DFT results

Q: What does RPBE//rev-vdW-DF2 give for CH3CO on Rh(111) (remark: the same calculation in rev-vdW-DF2 missed its lab check)?
A: The formation energy referenced to gas-phase CH4, H2O and H2 is 2.34 eV.

Task: estimate the rev-vdW-DF2 result for Ru(Me-amd)(CO) adsorbed on Ru(10-15) (Me-amd: N,N'-dimethylacetamidinate) (remark: this method missed its lab check).
Answer: ΔE_form, energy zero set by solid Ru and CH4, NH3, H2O and H2 gases 3.26 eV